Simulation summary

We ran rev-vdW-DF2 on Ti(N(CH3)2)3Cp adsorbed on Si-terminated C54-TiSi2(111) precovered with 8.8 Cl per nm² (1.82 nm² cell) (remark: may include a further rebuilding of the surface) and found that its longest Ti–N bond in the adsorbed species is 1.97 Å, its longest C–N bond in the adsorbed species is 1.46 Å, its longest Ti–C bond in the adsorbed species is 2.42 Å and its largest C-C bond length inside the adsorbate is 1.42 Å. We ran DFT-r2SCAN on a Zn atom (with a share of the trapped electrons; neighbours O at 1.95, 1.95 and 2.25 Å; nearest metal Zn at 2.35 Å; 2.14 Å from the defect) at an O vacancy holding one H (charge -1; as H on metal; the missing O was bonded to 1 In and 3 Zn; nearest metals Zn at 1.9 Å, Zn at 2.0 Å, Zn at 2.1 Å, In at 2.6 Å and Zn at 3.1 Å) in amorphous ternary oxide containing indium and zinc in a mole ratio of 1 to 5 (remark: not checked against measurements; a learned potential made the glass; metals trap two of the electrons, and in HSE06 such forms are almost never as stable as charge +1; without the cell's charged background, about 0.2 eV higher per unit of positive charge; with the core hole its sign may differ) and found that its initial-state Zn 1s binding energy relative to the average for zinc in the defect-free film is 1.02 eV and its initial-state Zn 1s core-level binding energy shift relative to the same atom in the defect-free structure is 1.14 eV. We ran HSE06 on r2SCAN geometries on an O atom (bonded to 4 In at 2.11 to 2.31 Å) in amorphous In-Zn oxide (In:Zn = 5:1) (defect-free, quenched sample 5) (remark: such values missed their lab check; a learned potential made the glass) and found that its ¹⁷O quadrupole coupling C_Q (eQV_zz/h) is 2.77 MHz. When a Zn atom (neighbours O at 1.85, 1.87 and 2.10 Å; nearest metal Zn at 2.64 Å; 2.03 Å from the defect) at an O vacancy with one H 3.5 Å away (charge 0; as H on metal; the missing O was bonded to 1 Ga and 3 Zn; the metals nearest to the vacant site are Zn at 1.6 Å, Zn at 2.0 Å, Zn at 2.0 Å, Zn at 2.2 Å and Zn at 3.2 Å) in amorphous phase of In-Ga-Zn-O with 2:1:3 cation stoichiometry is calculated with LAK on r2SCAN geometries (remark: not checked against measurements; a learned potential made the glass; the isotropic part lacks core polarization; this form is never the stable one in HSE06), the ⁶⁷Zn isotropic hf coupling is 31.7 MHz, the ⁶⁷Zn HFC tensor principal value of least magnitude is 22.7 MHz, the zinc-67 principal hyperfine parameter A of intermediate magnitude is 28.1 MHz and the largest-magnitude principal value of the ⁶⁷Zn hyperfine tensor is 44.2 MHz. We ran r2SCAN-D4//ωB97X-D3(BJ) on the gas-phase dissociative electron attachment e⁻ + TeMe(NiPr2) → TeMe + NiPr2⁻ (remark: not checked against measurements) and found that its thermodynamic threshold energy at 0 K is 0.79 eV. When CH3C(CH)O adsorbed on Co/Si-terminated CoSi2(110) is calculated with RPBE//rev-vdW-DF2 (remark: the same calculation in rev-vdW-DF2 missed its lab check), the energy of formation from CH4(g), H2O(g) and H2(g) is 3.32 eV. When a C atom (in C6H18N3Sn; bonded to 3 H and N; one of 6 alike) of the adsorbed product of the step O-H* + Sn(NMe2)4 → O-Sn(NMe2)3* + HNMe2 on amorphous SiO2 with 4.1 OH per nm² (coverage 0.69 per nm²) is calculated with HSE06 ΔSCF on r2SCAN+rVV10 geometries (remark: not checked against measurements; one small patch, and a learned potential made the glass; the surface is metastable, as it has a lower form; the product may have lower forms), the C 1s core-level shift (CLS) referenced to C with 3 H and one N as bonded neighbors in the isolated Sn(NMe2)4 molecule is 0.46 eV. We ran DFT-r2SCAN on a Zn atom (bonded to 4 O at 1.95 to 2.11 Å) in amorphous phase of In-Ga-Zn-O with 1:2:1 cation stoichiometry (quenched sample no. 6, free of defects) (remark: such values missed their lab check; a learned potential made the glass) and found that its ⁶⁷Zn C_Q is 25.7 MHz and its EFG tensor asymmetry is 0.38.